Simulation summary

## KSn2MoF8 (P-1)
r²SCAN+U shifted to the HSE06 gap results
photon energy hν at the 1 per micron onset of direct absorption: 3.66 eV
calculated absorption onset relative to the band gap: 0.26 eV
photon energy hν at the 10 per micron onset of direct absorption: 3.70 eV
direct optical absorption coefficient α at λ = 589 nm: 0.00 per μm
theoretical maximum power conversion efficiency of a 0.5 μm thick solar cell from direct absorption: 0.6 %

## CuPt₅Mn₂ (I4/mmm)
r2SCAN results
absorptive part of the interband relative permittivity at 3 eV: 18
absorptive part of the interband relative permittivity at 5 eV: 5.3

## BaCa4Co2N4 (P4/ncc)
r2SCAN results
electric field gradient V_zz at Ba: 26.0 ×10²¹ V/m²
Ba quadrupolar asymmetry parameter η_Q: 0.00
abs(C_Q) for Ba: 149 MHz
highest Ba NQR frequency: 74.3 MHz
electric field gradient V_zz at Ca: -3.48 ×10²¹ V/m²
Ca quadrupolar asymmetry parameter η_Q: 0.71

## GaBiSbO₆ (P-31c)
r2SCAN results
Bi 6s electron count per atom (filled states): 1.5
occupied Bi 6s band center relative to the Fermi level: -8.83 eV
Bi 6p electron count per atom (filled states): 1.2
occupied Bi 6p band center relative to the Fermi level: -4.67 eV
Ga 4s electron count per atom (filled states): 0.5
occupied Ga 4s band center relative to the Fermi level: -6.44 eV

## Y3CuSi3 (C2/m)
r2SCAN results
bulk modulus B: 96 GPa

## RuFe (P4/mmm)
r2SCAN results
formation enthalpy: 0.0 eV atom⁻¹

## Ga₅NiLu₃ (P-62m)
r2SCAN results
5d-projected local density of states at the Fermi level per eV per lutetium atom: 0.38
4f-projected local density of states at the Fermi level per eV per lutetium atom: 0.002
3d-projected local density of states at the Fermi level per eV per nickel atom: 0.19
4s-projected local density of states at the Fermi level per eV per gallium atom: 0.013
4p-projected local density of states at the Fermi level per eV per gallium atom: 0.12

## CuPd₁₂Fe₃ (P4/mmm)
r2SCAN results
3d-projected local density of states at the Fermi level per eV per iron atom: 0.45
4d-projected local density of states at the Fermi level per eV per palladium atom: 0.66
3d-projected local density of states at the Fermi level per eV per copper atom: 0.27

## SnSc₆S₄ (Cmcm)
r2SCAN results
volume-specific absorption cross-section σ_abs/V of a small sphere in H₂O (400–700 nm): 31 μm²/μm³
volume-specific absorption cross-section σ_abs/V of a small sphere in H₂O (700–1350 nm): 6.8 μm²/μm³

## IrCoCrW (Pmmm)
r2SCAN results
R(450 nm): 63 %
R(550 nm): 65 %
R(633 nm): 63 %
R(650 nm): 62 %

## NiCuF₂ (R-3m)
r²SCAN+U+rVV10 results
3d-projected local density of states at the Fermi level per eV per copper atom: 0.083
3d-projected local density of states at the Fermi level per eV per nickel atom: 0.014
2p-projected local density of states at the Fermi level per eV per fluorine atom: 0.001

## In₁₂AgSr₂ (P4/nbm)
r2SCAN results
In–In nearest-neighbor distance: 2.81 angstrom
shortest Ag–In bond length: 2.87 angstrom
shortest Sr–In bond length: 3.60 angstrom

## C4H6N2O (Fdd2)
r²SCAN+rVV10 results
formation enthalpy: -0.2 eV atom⁻¹

## La6As2Se3S (C2/m)
r²SCAN+rVV10 results
bulk modulus B: 76 GPa

## Zr5Co2Pt (I4/mcm)
r2SCAN results
average net Bader charge per Zr atom: 1.24 e
average net Bader charge per Co atom: -1.79 e
average net Bader charge per Pt atom: -2.62 e

## Co₂FeZr₂ (Immm)
r2SCAN results
second-order elastic constant C44: 30.6 GPa
second-order elastic constant C55: 34.8 GPa
second-order elastic constant C66: 59.2 GPa

## TlMnIO6 (P312)
r2SCAN results
avg. Bader vol. (Tl): 31.7 Å^3
avg. Bader vol. (Mn): 6.8 Å^3
avg. Bader vol. (I): 8.8 Å^3
avg. Bader vol. (O): 14.7 Å^3

## ZnRhTi₆ (Pm-3)
r2SCAN results
avg. Bader vol. (Ti): 13.3 Å^3
avg. Bader vol. (Rh): 26.3 Å^3
avg. Bader vol. (Zn): 21.4 Å^3

## Au₄La₃Ca (I4/mmm)
r2SCAN results
lightness (L*): 84
color coordinate a*: -8
CIELAB b*: 27
CIELAB chroma: 28

## Ca2HfIr4Ge3 (P-4m2)
r2SCAN results
resistivity–mean free path product along the worst axis: 54.2 ×10⁻¹⁶ Ω m²

## GaBaSb₃ (Cc)
r²SCAN+rVV10 results
calculated min. direct gap (incl. SOC): 0.79 eV

## C₅H₁₁NO₂ (Pnma)
r²SCAN+rVV10 shifted to the HSE06 gap results
zero-frequency electronic refractive index: 1.59
ε_inf: 2.52
optical constant n at 589 nm: 1.60
long-wavelength Δn: 0.085
birefringence at 589 nm: 0.091
Abbe number: 68

## FeSiP6 (C2/m)
r2SCAN results
shear elastic modulus: 106 GPa
elastic modulus (E): 251 GPa
Poisson ratio: 0.18
ρ: 3.64 g/cm3
bulk modulus of elasticity: 132 GPa
universal anisotropy factor A_U: 0.10

## ordered CaGa₃.₅Al₀.₅ (P-4m2)
r2SCAN results
absorptive part of the interband relative permittivity at 3 eV: 22
absorptive part of the interband relative permittivity at 5 eV: 5.4